DFT results

Q: What does one-shot HSE06 on r²SCAN+rVV10 orbitals and geometries give for a vacuum-separated Hf0.5Zr0.5O2 (110) slab containing 16 cation planes and constructed from the non-centrosymmetric orthorhombic structure (space group Pca2_1) ([001] polar axis, Hf and Zr on alternating atomic planes, pristine surfaces) (remark: not checked against measurements)?
A: The surface energy σ (mean of both faces) is 1.6 J/m^2, the ΔE_tot w.r.t. the bulk P21/c phase is 295.7 meV per cation and the bulk energy of the parent phase with respect to monoclinic P21/c bulk is 66.7 meV per cation.

Task: estimate the HSE06 hybrid DFT result for neighbouring O_B + V_N pair in unsupported monolayer h-BN (remark: the same atoms are lower as another defect; the conduction band edge is a weakly bound state; such values missed their lab check).
Answer: trap depth Ec − Et (0/1-) 0.58 eV